{"formula": "FeNb2S6", "sg": "Cm", "case": "Cm order with 67% unlike pairs", "xc": "rVV10", "V/N [A^3/atom]": 18.8}
{"formula": "monoclinic CdSbI", "sg": "P2_1/m", "xc": "SevenNet-0+D3(BJ) (machine-learned potential)", "remark": "doubtful", "V/N [A^3/atom]": 37.9}